DFT results

Q: What does ωB97X-D3(BJ) give for gaseous MnI(CO)2⁺ (sextet, cation of: dicarbonyliodomanganese)?
A: The Hirshfeld charge on the Mn atom is 0.52 e, the Hirshfeld charge on the I atom is -0.06 e, the Hirshfeld charge on each carbonyl ligand is 0.27 e, the Hirshfeld spin population on the Mn atom is 4.62, the Hirshfeld spin population on the I atom is 0.22 and the Hirshfeld spin population on each carbonyl ligand is 0.08.

Task: estimate the ωB97X-D3(BJ) result for gaseous Mn(allyl)⁻ (sextet, anion of: (allyl)manganese).
Answer: Hirshfeld charge on the Mn atom -0.38 e, Hirshfeld charge on the allyl ligand -0.62 e, Hirshfeld spin population on the Mn atom 4.92 and Hirshfeld spin population on the allyl ligand 0.08

Task: estimate the ωB97X-D3(BJ) result for gaseous MnH⁻ (sextet, anion of: manganese monohydride).
Answer: Hirshfeld charge on the Mn atom -0.69 e, Hirshfeld charge on the H atom -0.31 e, Hirshfeld spin population on the Mn atom 4.96 and Hirshfeld spin population on the H atom 0.04

Q: What does ωB97X-D3(BJ) give for gaseous Mn(iPr-amd)⁺ (sextet, cation of: (N,N'-diisopropylacetamidinato)manganese)?
A: The Hirshfeld charge on the Mn atom is 0.80 e, the Hirshfeld charge on the N,N'-diisopropylacetamidinato ligand is 0.20 e, the Hirshfeld spin population on the Mn atom is 4.70 and the Hirshfeld spin population on the N,N'-diisopropylacetamidinato ligand is 0.29.

Task: estimate the ωB97X-D3(BJ) result for gaseous MnO(OH)⁻ (sextet, anion of: hydroxooxomanganese).
Answer: Hirshfeld charge on the Mn atom 0.14 e, Hirshfeld charge on the lone O on the central Mn -0.71 e, Hirshfeld charge on the hydroxo ligand -0.44 e, Hirshfeld spin population on the Mn atom 4.69, Hirshfeld spin population on the lone O on the central Mn 0.20 and Hirshfeld spin population on the hydroxo ligand 0.10

Q: What does ωB97X-D3(BJ) give for gaseous MnCl(CO)2⁻ (quartet, anion of: dicarbonylchloromanganese) (remark: a ground state's spin is unsure)?
A: The Hirshfeld charge on the Mn atom is 0.04 e, the Hirshfeld charge on the Cl atom is -0.44 e, the Hirshfeld charge on each carbonyl ligand is -0.30 e, the Hirshfeld spin population on the Mn atom is 3.57, the Hirshfeld spin population on the Cl atom is 0.09 and the Hirshfeld spin population on each carbonyl ligand is -0.33.

Q: What does ωB97X-D3(BJ) give for gaseous Mn(MeCp)(CO) (name: carbonyl(methylcyclopentadienyl)manganese)?
A: The Hirshfeld charge on the Mn atom is 0.24 e, the Hirshfeld charge on the methylcyclopentadienyl ligand is -0.11 e, the Hirshfeld charge on the carbonyl ligand is -0.13 e, the Hirshfeld spin population on the Mn atom is 4.02, the Hirshfeld spin population on the methylcyclopentadienyl ligand is 0.20 and the Hirshfeld spin population on the carbonyl ligand is -0.22.

Task: estimate the ωB97X-D3(BJ) result for gaseous MnBr(CO)2⁺ (sextet, cation of: bromodicarbonylmanganese).
Answer: Hirshfeld charge on the Mn atom 0.57 e, Hirshfeld charge on the Br atom -0.13 e, Hirshfeld charge on each carbonyl ligand 0.28 e, Hirshfeld spin population on the Mn atom 4.63, Hirshfeld spin population on the Br atom 0.21 and Hirshfeld spin population on each carbonyl ligand 0.08